First-principles data

Within ωB97M-V/SMD//B3LYP-D4 with no outer waters, [Co(C2H6NO)(H2O)4]²⁺ in aqueous solution (octahedral, singlet, ligand bound by 1 alcohol O and 1 amine N; ligand, in any protonation state: ethanolamine) is found to have a partial charge on Co from IAO population analysis of 1.42 e, an intrinsic atomic orbital charge on the ethanolamine ligand of -0.17 e, an average intrinsic atomic orbital (IAO) charge per coordinated water molecule of 0.19 e and an IAO partial charge of the most positively charged hydrogen atom of 0.449 e.